Computed values

a free-standing (100) film of 6 cation layers cut from antipolar orthorhombic (Pbca) HfO2, indexed on a 10.0 × 5.2 × 5.0 Å cell, with 1 NH3 taken up on each face per 26 Å² cell by one-shot HSE06 on r²SCAN+rVV10 orbitals and geometries (remark: not checked against measurements; sensitive to the arrangement of H; the k-mesh can miss a band edge) => electron affinity (from the bulk band edge, mean of both faces) 0.41 eV
free-standing (100) slab of polar orthorhombic (Pca21) ZrO₂ with 6 cation layers, polar axis c, with 2 × (O added as a peroxide) on each face per 26 Å² cell by one-shot HSE06 on r²SCAN+rVV10 orbitals and geometries (remark: not checked against measurements; the k-mesh can miss a band edge) => electron affinity (from the bulk band edge, mean of both faces) 4.14 eV
free-standing (010) slab of polar orthorhombic (Pca21) Hf₀.₅Zr₀.₅O₂ with 6 cation layers, polar axis c, Hf and Zr in alternate planes, with 1 HF taken up on each face per 27 Å² cell by HSE06 on r²SCAN+rVV10 geometries (remark: not checked against measurements; sensitive to the arrangement of H; the k-mesh can miss a band edge) => electron affinity (from the bulk band edge, mean of both faces) 3.41 eV
free-standing (010)-cut slab of Pbca TiO₂ (brookite) containing 7 layers of metal atoms, indexed on a 9.2 × 5.4 × 5.1 Å cell, bare by r²SCAN+rVV10 (remark: not checked against measurements; the k-mesh can miss a band edge) => electron affinity (from the bulk band edge, mean of both faces) 4.72 eV